| formula | space group | system | method | result |
|---|---|---|---|---|
| Ti solute occupying a host-atom site in the Σ5 (310)/[001] symmetric tilt GB of fcc Cu | - | one Ti atom per 0.20 nm² of boundary, pulled along its normal at 0 K with the lateral lattice held, 40-site bicrystal 3.6 Å across at its narrowest with boundaries 12 Å apart, strain counted from the clean bicrystal's length, tension positive | RPBE | stress along the loading direction at 18% strain 15.6 GPa; stress along the loading direction at 21% strain 16.5 GPa; stress along the loading direction at 21.75% strain 16.7 GPa |
| Al3 Ni2 | P-3m1 | D513 structure, in tension along [2-1-10], other stresses relaxed | DFT-r2SCAN | tensile stress (true) at 15% extension 24.7 GPa |